Task: estimate the GGA-PBEsol result for CuScSr2O6 (space group Fm-3m).
Answer: volume 12 Å³ per atom

Task: estimate the LDA result for aluminum replacing gallium (Al(Ga)) (12-fold site) in Ga6Ag (space group P4/mmm) (1 in every 24 substituted).
Answer: density of states within about 0.4 eV of the Fermi level 0.353 states/eV per atom

Q: What does MS0 give for lutetium replacing iridium (Lu(Ir)) in IrNb3 (space group Pm-3n) (doped with 12.5% lutetium)?
A: The density of states within about 0.4 eV of the Fermi level is 0.775 states/eV per atom.

Task: estimate the PET-MAD-S 1.6 (machine-learned potential) result for a neutral selenium monovacancy (V(Se)) (site 3 of 3) in AgCsPSe3 (space group P2_1/c) (24-atom simulation cell, with respect to the elemental phases).
Answer: formation energy 1.0 eV

Q: What does r2SCAN+rVV10 give for the (110) surface of Co4CuGa5 (space group P4/mmm) (8.0 Å film)?
A: The work function is 4.7 eV.

Task: estimate the r2SCAN+SOC result for the (100) surface of Y2PdGe2 (space group P4/mbm) (6.8 Å film).
Answer: calculated band gap 0.0 eV

Q: What does rev-vdW-DF2 give for the (110) surface of MgTaRh2 (space group P4/mmm) (6.4 Å film)?
A: The work function is 4.7 eV.

Task: estimate the optB88-vdW result for C substituting for O (site 3 of 4) in Ba2LaCu3O7 (space group P4mm) (1 in 28) (remark: doubtful: it includes the strain energy of another functional's geometry).
Answer: substitution energy 7.0 eV

Task: estimate the HSE result for Pb4Mg4TeS3Se4 (space group P1).
Answer: hole mass (harmonic mean over directions) 0.340 m_e and energy of mixing from MgPbSSe and MgPbTeSe in the C2/m structure 8.909 meV/atom

Q: What does PET-OMat-S (machine-learned potential) give for the (11-20) surface of Y3PS2 (space group P-3m1) (7.8 Å film)?
A: The surface energy is 1.1 J/m².

Task: estimate the GGA-PBEsol result for SnSi2Ge3 (space group C2/m).
Answer: elastic Debye temperature 351.6 K

Q: What does PBEsol+DMFT give for Bi substituting for Pd (site 1 of 2) in Pd3NiSe4 (space group P42/m) (1 in 12)?
A: The largest lasting moment of a d shell in the paramagnet is 0.168 μB and the largest instantaneous moment of a d shell is 1.007 μB.

Q: What does r2SCAN+D4+SOC give for a neutral mercury-on-tellurium antisite defect (Hg(Te)) in Hg4S2SeTe (space group Pmm2) (32-atom simulation cell, with respect to the elemental phases) (remark: doubtful: it includes the strain energy of another functional's geometry)?
A: The formation energy is 1.1 eV.

Task: estimate the HISS result for a CuNi2(001) slab (space group I4_1/amd) (20.9 Å thick) (remark: doubtful).
Answer: work function 4.1 eV

Q: What does GGA-PBEsol give for the (110) surface of Sr3In4Ge2 (space group C2/m) (17.2 Å film)?
A: The work function is 3.5 eV.

Task: estimate the r²SCAN result for molybdenum replacing silicon (Mo(Si)) in thortveitite-type yttrium disilicate (1 in every 6 substituted).
Answer: calculated gap between filled and empty levels 2.042 eV